DFT results

When one impact of a neutral 25 eV Kr atom on CH3-functionalized amorphous SiO2 (4.1 Si-CH3 per nm²) (incident along the normal, aimed at a point 0.1 Å from the highest Si atom, on a line that passes 1.28 Å from H 1.7 Å above the top and 1.40 Å from C 0.8 Å above the top, slab at 0 K, depths below the host's highest atom, negative above it) is calculated with r2SCAN molecular dynamics (remark: the total energy wasn't well conserved; one trajectory, not a mean; a learned potential made the glass), the ΔPE at 343.4 fs is 7.75 eV.
When the recoil ejection of HfCl from the surface of chlorinated monoclinic HfO2(-111) with 2.3 terminal Cl per nm² and 6.9 bridging Cl per nm² (kick along the outward normal to the group HfCl as a whole with ligands that it shared with its neighbours, which has 6 Hf-O, 1 Hf-Cl and 1 Cl-Hf bonds to the surface and whose Hf lies 2.88 Å below the highest atom, 1.31 nm² cell at 0 K, one trajectory after a recoil of 15.58 eV) is calculated with r2SCAN molecular dynamics (remark: may be off, as the trajectory didn't conserve energy well), the ΔPE at 344.68 fs is 11.33 eV and the ΔPE at 392.68 fs is 11.53 eV.
When the recoil ejection of SiHCl2 from the surface of (110) face of silicon with every top atom singly terminated by hydrogen and a subsequent HCl loading of 4.8 nm⁻² (kick along the outward normal to the group SiHCl2 as a whole, which has 1 Si-Si bond to the surface and whose Si lies 1.91 Å below the highest atom, 1.25 nm² cell at 0 K, one trajectory after a recoil of 4.862 eV) is calculated with r2SCAN molecular dynamics (remark: may be off, as the trajectory didn't conserve energy well), the ΔPE at 18.39 fs is 0.45 eV, the ΔPE at 35.99 fs is 1.07 eV, the ΔPE at 55.79 fs is 1.81 eV, the ΔPE at 82.19 fs is 2.69 eV, the ΔPE at 117.39 fs is 3.51 eV and the ΔPE at 299.99 fs is 3.56 eV.